Computed values

Compound & Symmetry & Theory & Remark & Enthalpy of formation [eV atom⁻¹] \\
\hline
Ga1 N4 Y3 & R-3m, #166 & DFT (PBEsol) & doubtful: it includes the strain energy of another functional's geometry & -1.4 \\
In1 N3 Sc2 & I4/mmm, #139 & DFT-LDA & - & -1.6 \\
Al1 In1 O3 & Pm-3m, #221 & DFT (PBEsol) & - & -2.0 \\
C6 Ta5 & P63/mcm, #193 & PET-OMat-S (machine-learned potential) & - & -0.2 \\
Cr1 Fe2 Ni1 & P4mm, #99 & DFT-LDA & doubtful: it includes the strain energy of another functional's geometry & 0.2 \\
Ge2 Ni1 Pd3 Si2 & Pm, #6 & AM05 & - & -0.5 \\
In3P2As & Imm2 & PBE+D3 & - & -0.2 \\
Al3 Cu1 Ga1 Mg1 O8 & R3m, #160 & DFT (PBEsol) & - & -2.5 \\